Computed values

a-InGaZnO4 cooled at a rate of 3 × 10¹² K/s, O atom (bonded to 2 In and 1 Ga; 2.95 Å from the defect) at an O vacancy (charge +2; the missing O was bonded to 1 In, 2 Ga and 1 Zn; nearest metals In at 2.2 Å, Zn at 2.4 Å, Ga at 2.5 Å, Ga at 2.8 Å and In at 3.1 Å); HSE06 on r2SCAN geometries (remark: such values missed their lab check; a learned potential made the glass); quadrupole coupling C_Q of ¹⁷O: 2.91 MHz
amorphous Ga2O3, O atom (bonded to 3 Ga; 2.67 Å from the defect) at an O vacancy holding two H (charge +2; as one H on metal and a hydroxyl; the missing O was bonded to 3 Ga; nearest metals Ga at 1.8 Å, Ga at 1.9 Å, Ga at 2.2 Å, Ga at 2.8 Å and Ga at 2.9 Å); HSE06 on r2SCAN geometries (remark: such values missed their lab check; a learned potential made the glass); quadrupole coupling C_Q of ¹⁷O: 5.25 MHz